{"formula": "Al2SiS", "sg": "I-42d", "xc": "r2SCAN", "remark": "signs depend on the cell's orientation", "piezoelectric strain coefficient (d14) [pC/N]": 3.8, "piezoelectric strain coefficient (d36) [pC/N]": 2.2}
{"formula": "ordered Hf₀.₅Ti₀.₅S₃", "sg": "Pm, monoclinic", "xc": "r2SCAN+rVV10 and r2SCAN", "remark": "signs depend on the cell's orientation", "piezoelectric strain coefficient (d11) [pC/N]": 0.1, "piezoelectric strain coefficient (d12) [pC/N]": 0.0, "piezoelectric strain coefficient (d13) [pC/N]": 0.1, "piezoelectric strain coefficient (d15) [pC/N]": -0.4, "piezoelectric strain coefficient (d24) [pC/N]": 2.2, "piezoelectric strain coefficient (d26) [pC/N]": 0.1}
{"formula": "Ag₂AlBS₄", "sg": "I4̄, tetragonal", "xc": "r2SCAN", "remark": "signs depend on the cell's orientation", "piezoelectric strain coefficient (d14) [pC/N]": 17.4, "piezoelectric strain coefficient (d15) [pC/N]": -3.4, "piezoelectric strain coefficient (d31) [pC/N]": -3.2, "piezoelectric strain coefficient (d36) [pC/N]": 1.0}
{"formula": "Ba₄Nb₂O₁₂Te", "sg": "R3m, rhombohedral", "xc": "r2SCAN", "remark": "signs depend on the cell's orientation", "piezoelectric strain coefficient (d15) [pC/N]": -33.6, "piezoelectric strain coefficient (d22) [pC/N]": -11.4, "piezoelectric strain coefficient (d31) [pC/N]": -0.9, "piezoelectric strain coefficient (d33) [pC/N]": -4.1}
{"formula": "Ca4Bi2Te", "sg": "I-42d", "xc": "r2SCAN+rVV10 and r2SCAN", "remark": "signs depend on the cell's orientation", "piezoelectric strain coefficient (d14) [pC/N]": 9.9, "piezoelectric strain coefficient (d36) [pC/N]": 11.4}
{"formula": "BLaS₃", "sg": "Pna2₁, orthorhombic", "xc": "r2SCAN", "remark": "signs depend on the cell's orientation", "piezoelectric strain coefficient (d15) [pC/N]": -10.5, "piezoelectric strain coefficient (d24) [pC/N]": -2.9, "piezoelectric strain coefficient (d31) [pC/N]": -6.5, "piezoelectric strain coefficient (d32) [pC/N]": 0.1, "piezoelectric strain coefficient (d33) [pC/N]": 3.8}
{"formula": "CaMn₄O₆ (calcium manganese oxide)", "sg": "P2₁, monoclinic", "xc": "r2SCAN+U and HSE06", "remark": "signs depend on the cell's orientation", "piezoelectric strain coefficient (d34) [pC/N]": -1.9, "piezoelectric strain coefficient (d36) [pC/N]": -2.7}
{"formula": "La₂Bi₄O₉ (lanthanum bismuth oxide)", "sg": "C2, monoclinic", "xc": "r2SCAN", "remark": "signs depend on the cell's orientation", "piezoelectric strain coefficient (d14) [pC/N]": 27.1, "piezoelectric strain coefficient (d16) [pC/N]": 21.5, "piezoelectric strain coefficient (d21) [pC/N]": -0.2, "piezoelectric strain coefficient (d22) [pC/N]": 6.2, "piezoelectric strain coefficient (d23) [pC/N]": 0.2, "piezoelectric strain coefficient (d25) [pC/N]": 4.9}